Computed values

Cd4MnSe4Te in I-4, tetragonal was studied in r2SCAN meta-GGA, where its bulk modulus equals 49 GPa. TaSn2S2Se4 in C2/m, monoclinic was studied in DFT-LDA, where its average DOS within approximately ±0.2 eV of the Fermi level equals 0.224 states/eV per atom.